Computed values

| Crystal | System | Theory | Remark | Vertical level above valence band of amorphous InGa3Zn2O8 (charge +1 to +2) [eV] | Relaxation energy after the vertical transition (charge +1 to +2) [eV] | Mass-weighted displacement ΔQ between the charge states (+2/+1) [amu^½ Å] |
|---|---|---|---|---|---|---|
| interstitial In atom in the vicinity of the a-Al2O3/a-InGa3Zn2O8 interface | 5.7 Å into the amorphous InGa3Zn2O8 from interface 2, bonded to 6 O at charge +3, bonded to 1 In + 3 O at charge +1 | DFT-HSE06 | one site in one model; a metastable level; the glass itself may hold the carrier; this method missed its lab check; includes rebonding | 1.35 | 1.11 | 8.8 |